formula & symmetry & functional & density of states within about 0.4 eV of the Fermi level [states/eV per atom] \\
\hline
Cu1 In1 O1 & Cmme & PBE & 0.175 \\